DFT results

r2SCAN+U gives monoclinic FeSe₃O₉ [Cc, No. 9] a cell volume per atom of 15 Å³/atom.

r²SCAN predicts that triclinic Ba₆Y₃Cu₉O₂₀ [P1̄, No. 2] has a calculated band gap of 0.0 eV.

r2SCAN+SOC gives orthorhombic ScInO₂Cl₂ [Pmm2, No. 25] a SOC-corrected r2SCAN band gap of 3.86 eV.

r²SCAN predicts that monoclinic CaB₆O₁₀ [P2₁/c, No. 14] has a dE_g/dP of 65.8 meV/GPa, a calculated band gap volume deformation potential of -4.56 eV, a calculated dE_g^dir/d ln V of -4.64 eV and a bulk modulus (K) of 69.2 GPa.

r²SCAN predicts that orthorhombic Y₃Ga [Immm, No. 71] has a real part of the dielectric constant at a wavelength of 633 nm of 2.4 and an imaginary relative permittivity (2nk) at 633 nm of 19.

HSE06 gives orthorhombic Rb₂Li₃F₅ [Ibam, No. 72] a calculated band gap of 7.6 eV.

r²SCAN predicts that cubic RbBaAlH₆ [F4̄3m, No. 216] has an effective mass of electrons of 0.43 m₀.

r²SCAN predicts that rhombohedral CaAg₂Au₄Sn [R3̄m, No. 166] has a plasma frequency ω_p of 5.30 eV, a r.m.s. Fermi speed of 9.15 ×10⁵ m/s, a product of resistivity and mean free path of 16.8 ×10⁻¹⁶ Ω m², an ω_p,min of 5.10 eV, a Drude plasma energy (maximum over directions) of 5.40 eV and a best-axis ρλ of 16.7 ×10⁻¹⁶ Ω m².

r²SCAN predicts that hexagonal Pd₆Zn₂Si [P6̄2m, No. 189] has a L* value of 82, a CIE 1976 a* coordinate of 0.00, a b* of 9 and a chroma (C*_ab) of 9.

r2SCAN+rVV10 gives orthorhombic Sr₅Ga₂P₆ [Pbam, No. 55] a mean atoms-in-molecules (AIM) charge on Sr of 1.42 e, a mean atoms-in-molecules (AIM) charge on Ga of 0.65 e and a mean atoms-in-molecules (AIM) charge on P of -1.40 e.

r2SCAN+rVV10 gives tetragonal Ta₂S₈I [I422, No. 97] a DOS at the Fermi level (SOC included) of 0.09 per eV per atom.

r²SCAN gives tetragonal Fe₆CoAl [P4/mmm, No. 123] an imaginary dielectric function ε_2 (interband only) at 3 eV of 14 and an imaginary dielectric function ε_2 (interband only) at 5 eV of 5.6.

r²SCAN predicts that orthorhombic TiTa₁₄Cr [Cmmm, No. 65] has an absolute local spin moment on Ti including SOC of 0.81 Bohr magnetons, an absolute local spin moment on Cr including SOC of 2.44 Bohr magnetons and a total spin magnetic moment with spin-orbit coupling of 0.21 μB per formula unit.

r2SCAN+rVV10 gives Bi(NO3)(SeO3) [C2/c] a magnitude of e²qQ/h at the N site of 0.316 MHz, a max. NQR freq. (N) of 0.261 MHz, an electric field gradient V_zz at Se of -36.7 ×10²¹ V/m² and an asymmetry parameter of the electric field gradient at Se of 0.04.

r2SCAN+rVV10 predicts that C22H19CuN3O5S [P1] has a calculated direct band gap of 1.87 eV.

r²SCAN gives rhombohedral Y₂Rh₃Ir [R3̄m, No. 166] an imaginary dielectric function ε_2 (interband only) at 3 eV of 15 and an imaginary dielectric function ε_2 (interband only) at 5 eV of 7.3.

r²SCAN predicts that tetragonal Y₅Au₄In [P4/mmm, No. 123] has an average Bader volume of Y of 16.1 Å^3, an average Bader volume of Au of 30.9 Å^3 and an average Bader volume of In of 33.8 Å^3.

r²SCAN gives rhombohedral ScAm(BO₃)₂ [R3̄, No. 148] a mean atoms-in-molecules (AIM) charge on Sc of 2.18 e, a mean atoms-in-molecules (AIM) charge on Am of 2.22 e, a mean atoms-in-molecules (AIM) charge on B of 2.41 e and a mean atoms-in-molecules (AIM) charge on O of -1.54 e.

r²SCAN predicts that tetragonal Sc₂Au₆Zn [P4₂/mnm, No. 136] has a reflectance at a wavelength of 450 nm of 42 %, a reflectance at a wavelength of 550 nm of 57 %, a reflectance at a wavelength of 633 nm of 67 % and a reflectance at a wavelength of 650 nm of 67 %.

r²SCAN gives orthorhombic Y₃GaC₃ [Pmma, No. 51] an imaginary dielectric function ε_2 (interband only) at 0.5 eV of 22, an imaginary dielectric function ε_2 (interband only) at 0.75 eV of 21, an imaginary dielectric function ε_2 (interband only) at 1 eV of 16, an imaginary dielectric function ε_2 (interband only) at 1.25 eV of 14, an imaginary dielectric function ε_2 (interband only) at 1.5 eV of 12 and an imaginary dielectric function ε_2 (interband only) at 2 eV of 9.9.

r²SCAN predicts that tetragonal Y₂CoIn [P4/mmm, No. 123] has a reflectance at a wavelength of 450 nm of 51 %, a reflectance at a wavelength of 550 nm of 47 %, a reflectance at a wavelength of 633 nm of 45 % and a reflectance at a wavelength of 650 nm of 46 %.

r²SCAN gives triclinic Pd₁₃In₂ [P1̄, No. 2] a mean atoms-in-molecules (AIM) charge on Pd of -0.13 e and a mean atoms-in-molecules (AIM) charge on In of 0.86 e.

r2SCAN+rVV10 gives orthorhombic MnThTe₃ [Cmcm, No. 63] a net spin moment of 0.0 μ_B/atom.

r²SCAN gives monoclinic Nb₂FeP [P2₁/m, No. 11] a mean atoms-in-molecules (AIM) charge on Nb of 1.08 e, a mean atoms-in-molecules (AIM) charge on Fe of -0.70 e and a mean atoms-in-molecules (AIM) charge on P of -1.46 e.